Computed values

- isolated slab with 6 metal-atom layers built from bulk ferroelectric Pca21 Hf0.5Zr0.5O2 in the (001) orientation, polar along c, Hf and Zr alternating plane by plane, 1×2 supercell, 2 OH⁻ added to the positive end and 2 H⁺ added to the negative end of the polarization, 2 Dy replacing Hf and 1 missing O per 53 Å² cell, dopants placed in the middle layers: one-shot HSE06 on r2SCAN+rVV10 orbitals and geometries (remark: not checked against measurements; includes the doped film's leaving its phase; includes a move of the O vacancy to the surface; sensitive to the arrangement of H; the k-mesh can miss a band edge; 4f levels left out) IE (positive polar face) 6.06 eV, ionization potential (IP) of the negative polar face 8.00 eV, EA of the positively polarized surface 2.17 eV, E_vac − E_CBM at the negative polar face 4.11 eV, theoretical VBM–CBM gap (counting any surface states) 3.89 eV
- gas-phase reaction ScClF2 + HF → ScF3 + HCl: ωB97X-D3(BJ) entropy of reaction at 298 K and 1 bar -6.9 J/(mol K), zero-point vibrational energy contribution to the heat of reaction -4.9 kJ/mol
- amorphous HfO2 with a surface OH density of 6.7 nm⁻², reaction O-H* + HfCp(NMe2)3 → O-Hf(C5H5)(NMe2)2* + HNMe2 (first ligand exchange), cell area 1.19 nm²: HSE06-D3(BJ)//r2SCAN+rVV10 (remark: not checked against measurements; one patch of a glass that a learned potential made) ΔE_rxn (separated reactants → separated products) -2.10 eV, reaction energy from isolated reactants to adsorbed products (before desorption) -2.55 eV, ΔE for desorption of the volatile product 0.46 eV
- silicon (100) surface in the 2×1 reconstruction with one hydrogen atom at each end of every dimer, etch step (*Si)2SiI2 + HI(g) → (*Si)SiI3 + *SiH (HI breaking the Si-Si back bond; once the site has reacted with 1 HI), cell area 1.18 nm²: transition-state theory on RPBE//r2SCAN+rVV10 (remark: r2SCAN+rVV10 missed its lab check on barriers) log10 of the reaction rate per free site in s⁻¹ from the gas phase at 1 Torr and 25 °C -26.1, log10 of the reaction rate per free site in s⁻¹ from the gas phase at 1 Torr and 250 °C -13.6, log10 of the reaction rate per free site in s⁻¹ from the gas phase at 1 Torr and 600 °C -6.9
- hexagonal La2O3 in P-3m1, Zr on La's site next to interstitial H, charge 0, C1 but nearly Cs symmetry, local vibrational mode: the 2nd highest of 5: DFT (r2SCAN) (remark: the structure may be metastable in r2SCAN) KE(defect H)/KE(mode) 0.94, vibration angle of the defect's H atom with respect to the c-axis 87 deg
- reaction of H3O⁺(aq) with the GeO2 model cluster Ge(OH)3-OGe(OH)3 that hydrolyzes the Ge–O bond, 6 additional explicit H₂O, etchant at 1 mol L⁻¹, associative reaction path: ωB97M-V/SMD//B3LYP-D4 (remark: this method missed its lab check; probably too high, as the hydronium must stay beside the bond) Gibbs free energy of the third intermediate (adduct) relative to the separated reactants at 25 °C 38.4 kJ/mol, ΔG‡ of TS4 (Ge–O bond scission) measured from the separated reactants at 25 °C 39.0 kJ/mol, Gibbs energy ΔG of the post-reactive complex relative to the reactants at infinite separation (25 °C) 20.3 kJ/mol
- SrF2(111), reaction Sr* + 2 F* + CH3COOH(g) → Sr vacancy + SrF(CH3COO)(g) + HF(g) at a top Sr atom (originally bonded to 7 F), 1.29 nm² supercell: HSE06-D3(BJ)//r2SCAN+rVV10 (remark: r2SCAN+rVV10 missed its lab check on which materials etch) overall ΔE per removed atom 6.25 eV
- gaseous Rh(PF3), name: (trifluorophosphine)rhodium: G0W0@ωB97X-D3(BJ)//ωB97X-D3(BJ) (remark: not checked against measurements) IE of occupied level 7, numbered from the top with degenerate levels merged 13.3 eV, IE of occupied level 8, numbered from the top with degenerate levels merged 15.2 eV, IE of occupied level 9, numbered from the top with degenerate levels merged 15.7 eV, IE of occupied level 10, numbered from the top with degenerate levels merged 16.8 eV, IE of occupied level 11, numbered from the top with degenerate levels merged 18.0 eV, IE of occupied level 12, numbered from the top with degenerate levels merged 18.8 eV